First-principles data

| crystal | space group | functional | lowest zone-centre optic mode frequency (negative when imaginary) [cm^-1] |
|---|---|---|---|
| SrLaCuSe₃ | P2₁/m, no. 11 | PET-OMAD-S (machine-learned potential) | 37.05 |
| Ta2MnFe | Fm-3m | PET-OMat-S (machine-learned potential) | 161.4 |